* cubic Co2ZnSi (Fm-3m, cubic): r2SCAN density 8.11 g/cm³, energy above competing phases 24 meV/atom, cohesive energy 4.14 eV/atom, states at Fermi level 0.30 per eV per atom
* RbLi3Br4 (P63mc): r2SCAN+rVV10 volume 30.3 Å³ per atom